Calculated properties

Crystal	Case	Functional	Remark	¹⁷O C_Q [MHz]
amorphous InGaZnO4	O atom (bonded to 2 In, 1 Ga and 1 Zn; 2.77 Å from the defect) at an O vacancy (charge 0; the missing O was bonded to 3 In and 1 Zn; nearest metals Zn at 1.6 Å, In at 1.6 Å, In at 2.3 Å, In at 2.5 Å and Ga at 3.6 Å)	HSE06 on r2SCAN geometries	such values missed their lab check; a learned potential made the glass	2.95